Simulation summary

Compound; System; Functional; Remark; C_Q(¹⁷O) [MHz]; EFG asymmetry parameter η
Ga2O3 (amorphous); "O atom (bonded to 3 Ga; 3.72 Å from the defect) at interstitial H (charge +1; as a hydroxyl; nearest metals Ga at 2.5 Å, Ga at 2.7 Å, Ga at 2.8 Å, Ga at 2.8 Å and Ga at 2.8 Å)"; r2SCAN; "such values missed their lab check; a learned potential made the glass"; 3.45; 0.41
amorphous In-Ga-Zn oxide (In:Ga:Zn = 1:3:6); O atom (bonded to 2 Ga and 1 Zn at 1.77 to 1.91 Å), defect-free, quenched sample 4; r2SCAN; "such values missed their lab check; a learned potential made the glass"; 4.86; 0.79